A Ga atom (bonded to 6 O; to 5 O without the defect; 2.63 Å from the defect) at interstitial H (charge -1; as a hydroxyl; nearest metals Zn at 2.5 Å, Ga at 2.6 Å, Ga at 2.6 Å, Zn at 2.7 Å and In at 3.0 Å) in InGaZnO4 with an amorphous structure was studied in HSE06 on r2SCAN geometries (remark: such values missed their lab check; a learned potential made the glass; it may ionize in a larger cell; metals trap two of the electrons, and in HSE06 such forms are almost never as stable as charge +1; includes a lasting rearrangement of the glass), where its quadrupole coupling C_Q of ⁷¹Ga equals 16.9 MHz.